Calculated properties

TaPt9Ga2 (P4/mmm) by HSE06 => DOS within ~0.4 eV of E_F 0.331 states/eV per atom
LaIrSbO(100) surface (P4/nmm, No. 129), 8.4-Å-thick slab by PBEsol => surface energy γ 1.09 J m⁻²
2H-niobium disulfide (P6_3/mmc, No. 194) by PBEsol => DOS within ~0.4 eV of E_F 0.726 states/eV per atom
Mg2Ag3In (P-3m1, No. 164) by r²SCAN+D3(BJ)-ATM => DOS within ~0.2 eV of E_F 0.223 states/eV per atom
NbIr8(110) surface (I4/mmm, No. 139), 5.8-Å-thick slab by HISS (remark: doubtful: it includes the strain energy of another functional's geometry) => surface energy γ 3.34 J m⁻²
HfMoFe4 (F-43m, No. 216), neutral v_Mo, 24-atom supercell by r2SCAN => DOS within ~0.4 eV of E_F 0.875 states/eV per atom, electron spin polarization in an energy window around E_F 18.57 %, net μ_spin per cell 33.06 μB, maximum atom-resolved spin moment 2.550 μB
Ti3HfCN3 (Pm-3m, No. 221) by HSE12s => DOS within ~0.4 eV of E_F 0.308 states/eV per atom
ZrPtGa2(001) surface (Pnma, No. 62), 19.7-Å-thick slab by HSE12 => work function φ 4.10 eV
RhNiSi4 (R-3m, No. 166) by PBEsol => DOS within ~0.2 eV of E_F 0.189 states/eV per atom, Voigt–Reuss–Hill shear modulus 49.60 GPa, Young's modulus (Voigt–Reuss–Hill average) 135.6 GPa, c11 241.3 GPa, c12 131.3 GPa, c13 127.1 GPa
SnSi11 (P31m), neutral Si vacancy (site 2 of 5), 36-atom cell, Sn-rich by HSE06 (remark: doubtful: it includes the strain energy of another functional's geometry) => defect formation enthalpy ΔH_f 3.60 eV
shandite Co3Sn2Se2 (R-3m, No. 166), neutral v_Co, 28-atom supercell by LDA => DOS within ~0.4 eV of E_F 0.856 states/eV per atom, maximum atom-resolved spin moment 0.002 μB
CoNiCu4 (P3m1), (11-20) surface, 7.5 Å film by HSE06 (remark: doubtful: it includes the strain energy of another functional's geometry) => surface energy γ 1.51 J m⁻²
C54 titanium disilicide(110) surface (Fddd, No. 70), 8.2-Å-thick slab by LDA (remark: doubtful: it includes the strain energy of another functional's geometry) => surface energy γ 2.53 J m⁻²
CrGe (chromium monogermanide) (P6/mmm, No. 191), (10-10) face, 14.3-Å-thick slab by HSE06 => theoretical band gap E_g 0.00 eV
Gd2AgZn(110) surface (P4/mmm, No. 123), 10.1-Å-thick slab by SOGGA => DOS within ~0.2 eV of E_F 1.255 states/eV per atom, electron spin polarization in an energy window around E_F -5.51 %, maximum atom-resolved spin moment 6.879 μB
In3Ga3P2As4 (P1, No. 1), neutral v_As (site 4 of 4), pure-element reservoirs, 24-atom supercell by r²SCAN+D4+SOC (remark: doubtful: it includes the strain energy of another functional's geometry) => defect formation enthalpy ΔH_f 2.81 eV